HfMo2O8 (I-4m2)
functional: r2SCAN
high-frequency dielectric constant: 4.04
lowest optical phonon frequency ω_opt(Γ): 51 cm-1
highest Γ-point phonon frequency including LO–TO splitting: 991 cm-1

orthorhombic Li2BH4Br (Pna21)
functional: r2SCAN
high-frequency dielectric constant: 2.59
lowest optical phonon frequency ω_opt(Γ): 47 cm-1
highest Γ-point phonon frequency including LO–TO splitting: 2475 cm-1

monoclinic Re2Bi4O13 (P21)
functional: r2SCAN
high-frequency dielectric constant: 4.41

double perovskite ScCa2SbO6
functional: r2SCAN
high-frequency dielectric constant: 3.89
lowest optical phonon frequency ω_opt(Γ): 115 cm-1
highest Γ-point phonon frequency including LO–TO splitting: 752 cm-1
mean wavenumber of the polar vibrational modes: 211 cm-1

trigonal As2Te2IBr (P3m1)
functional: r2SCAN
high-frequency dielectric constant: 14.32

monoclinic ZnC2N3 (C2/m)
functional: r2SCAN
high-frequency dielectric constant: 3.13

1T-ZrS2
functional: r2SCAN
high-frequency dielectric constant: 8.09
experimental value: electronic permittivity 9.23 (CdI2 type, in the basal plane, 298 K, infrared reflectance)

NaSnCl3 (R3c)
functional: r2SCAN
high-frequency dielectric constant: 3.29

monoclinic NbSmO4 (C2/c)
functional: r2SCAN
high-frequency dielectric constant: 4.45
frequency of the lowest-lying optical mode: 117 cm-1
highest Γ-point phonon frequency including LO–TO splitting: 840 cm-1
maximum principal refractive index n_max: 2.17
largest principal value of Z*(Nb): 6.27 e

Ca3P2 (Pnma)
functional: r2SCAN
high-frequency dielectric constant: 7.44

monoclinic BiYSb2O8 (C2)
functional: r2SCAN
high-frequency dielectric constant: 4.55
lowest optical phonon frequency ω_opt(Γ): 103 cm-1
highest Γ-point phonon frequency including LO–TO splitting: 733 cm-1
mean wavenumber of the polar vibrational modes: 179 cm-1

TiGeO4 (Cmmm)
functional: r2SCAN
high-frequency dielectric constant: 5.38
lowest optical phonon frequency ω_opt(Γ): 118 cm-1
highest Γ-point phonon frequency including LO–TO splitting: 826 cm-1
mean wavenumber of the polar vibrational modes: 150 cm-1

rhombohedral AlTlO2 (R32)
functional: r2SCAN
high-frequency dielectric constant: 4.91
lowest optical phonon frequency ω_opt(Γ): 65 cm-1
highest Γ-point phonon frequency including LO–TO splitting: 911 cm-1

LiV2ReO9 (P4/n)
functional: r2SCAN
high-frequency dielectric constant: 3.93
frequency of the lowest-lying optical mode: 43 cm-1
highest Γ-point phonon frequency including LO–TO splitting: 1078 cm-1
maximum principal refractive index n_max: 2.09
largest principal value of Z*(V): 8.00 e

ScTaO4 (I41md)
functional: PBEsol
high-frequency dielectric constant: 5.27
lowest optical phonon frequency ω_opt(Γ): 92 cm-1
highest Γ-point phonon frequency including LO–TO splitting: 831 cm-1
mean wavenumber of the polar vibrational modes: 196 cm-1

monoclinic TaO4Cl (P21/m)
functional: r2SCAN
high-frequency dielectric constant: 4.14

monoclinic TiNaKO3 (C2/c)
functional: HSE06
high-frequency dielectric constant: 2.95
lowest optical phonon frequency ω_opt(Γ): 71 cm-1
highest Γ-point phonon frequency including LO–TO splitting: 883 cm-1

monoclinic PdK2SeS (C2/m)
functional: r2SCAN
high-frequency dielectric constant: 5.62

LiScS2 (R-3m)
functional: r2SCAN
high-frequency dielectric constant: 6.15
frequency of the lowest-lying optical mode: 178 cm-1
highest Γ-point phonon frequency including LO–TO splitting: 403 cm-1
maximum principal refractive index n_max: 2.59
largest principal value of Z*(Sc): 4.31 e

orthorhombic Li2CO3 (Cmc21)
functional: r2SCAN
high-frequency dielectric constant: 2.40
lowest optical phonon frequency ω_opt(Γ): 100 cm-1
highest Γ-point phonon frequency including LO–TO splitting: 1634 cm-1
mean wavenumber of the polar vibrational modes: 308 cm-1

hexagonal WO3 (P63cm)
functional: r2SCAN
high-frequency dielectric constant: 4.74
lowest optical phonon frequency ω_opt(Γ): -35 cm-1
highest Γ-point phonon frequency including LO–TO splitting: 1055 cm-1
experimental value: WO3 (P21/c): electronic permittivity 5 (300 K)

tetragonal YRb3F6 (I4/mmm)
functional: HSE06
high-frequency dielectric constant: 1.81
lowest optical phonon frequency ω_opt(Γ): -101 cm-1
highest Γ-point phonon frequency including LO–TO splitting: 481 cm-1

hexagonal KNO3 (P63/mmc)
functional: r2SCAN
high-frequency dielectric constant: 2.07
lowest optical phonon frequency ω_opt(Γ): -80 cm-1
highest Γ-point phonon frequency including LO–TO splitting: 1476 cm-1

hexagonal SrO (P63/mmc)
functional: r2SCAN
high-frequency dielectric constant: 3.57
lowest optical phonon frequency ω_opt(Γ): 68 cm-1
highest Γ-point phonon frequency including LO–TO splitting: 478 cm-1
mean wavenumber of the polar vibrational modes: 227 cm-1
experimental value: SrO (Fm-3m): electronic permittivity 3.31 (square of refractive index, labelled sodium D line)